When the (010) surface plane of orthorhombic Cu$_4$Al$_3$ [Cmcm, #63] is calculated with r2SCAN meta-GGA, the surface energy σ is 1.14 J/m^2.

We ran r2SCAN meta-GGA on the (30$\bar{1}$) surface plane of triclinic FrRb$_{11}$(OCN)$_{11}$(SeCN) [P1, #1] and found that its surface energy σ is 0.16 J/m^2.

When the (110) surface plane of orthorhombic Ca$_3$HfSnO$_7$ [Pmc2$_1$, #26] is calculated with r2SCAN meta-GGA, the surface energy σ is 1.26 J/m^2.

When the (01$\bar{1}$2) surface plane of rhombohedral Mg$_3$NiTi$_4$O$_{12}$ [R$\bar{3}$, #148] is calculated with r2SCAN meta-GGA, the surface energy σ is 1.12 J/m^2.

We ran r2SCAN+rVV10 on the (100) surface plane of tetragonal Ca$_2$InThTe$_4$ [I4/mmm, #139] and found that its surface energy σ is 0.46 J/m^2.

We ran r2SCAN meta-GGA on the (120) surface of TlMg7RhSn15O40 [Pm] and found that its surface energy σ is 0.89 J/m^2.

We ran r2SCAN meta-GGA on the (01$\bar{1}$2) surface plane of rhombohedral RbSc(CO$_3$)$_2$ [R$\bar{3}$, #148] and found that its surface energy σ is 0.50 J/m^2.

We ran r2SCAN meta-GGA on the (01$\bar{1}$2) surface plane of rhombohedral Ca$_2$AlNbO$_6$ [R3, #146] and found that its surface energy σ is 1.17 J/m^2.

When the (20-21) surface of WMo3N4 [P63mc] is calculated with DFT (PBEsol), the surface energy σ is 2.42 J/m^2.

When the (100) surface plane of cubic Li$_2$CuAl [F$\bar{4}$3m, #216] is calculated with r2SCAN meta-GGA, the surface energy σ is 1.05 J/m^2.

When the (211) surface of cubic CaGeO3 perovskite [Pm-3m] is calculated with r2SCAN+rVV10, the surface energy σ is 1.29 J/m^2.

We ran r2SCAN+rVV10 on the (113) surface of (CO2)(SO2F2) [P42cm] and found that its surface energy σ is 0.12 J/m^2.

When the (001) surface plane of orthorhombic RaAg$_2$GeS$_4$ [I222, #23] is calculated with r2SCAN+rVV10, the surface energy σ is 0.48 J/m^2.

When the (01$\bar{1}$1) surface plane of trigonal Mn$_{13}$Ge$_2$I$_{24}$ [P$\bar{3}$, #147] is calculated with r2SCAN+U+rVV10 (remark: perhaps lowered by a distortion), the surface energy σ is 0.20 J/m^2.

When the (101) surface of Sr2LaAl2O7 [I4/mmm] is calculated with r2SCAN meta-GGA, the surface energy σ is 0.93 J/m^2.

When the (10$\bar{1}$) surface plane of monoclinic Sb$_5$Se$_5$S$_2$ [C2/m, #12] is calculated with r2SCAN+rVV10, the surface energy σ is 0.22 J/m^2.